Computed values

formula & symmetry & functional & total spin magnetic moment with spin-orbit coupling [μB per formula unit] \\
\hline
La6IrSb2 & P-62m & r2SCAN+rVV10 & 1.54 \\
AgMn2PaO6 & R3, #146 & r2SCAN+U & 8.00 \\
Y4Au2O & P2_1/m, #11 & DFT-r2SCAN & 0.25 \\
Hf5Mn4Zn & P4/mmm, #123 & DFT-r2SCAN & 5.49 \\
La2Pt & C2/m, #12 & DFT-r2SCAN & 0.49 \\
Zr9Re4P & P63/mmc & DFT-r2SCAN & 0.63 \\
Ag3Hg2Cl8 & C2/m, #12 & r2SCAN+rVV10 & 0.40 \\
Ba4BiSe2 & I41/amd & r2SCAN+rVV10 & 0.94 \\